## cubic tricopper nitride, Rh(Cu) center, 1 in every 24 substituted
PBEsol results
substitution energy: 1.08 eV

## tetragonal indium metal (In) (#139), Li(In) center, 1 in every 32 substituted
HSE06 results
substitution energy: -0.50 eV